At the HSE06@PBE level, a sheet of MoWTe4 shows a conduction band minimum below the vacuum level of 3.20 eV.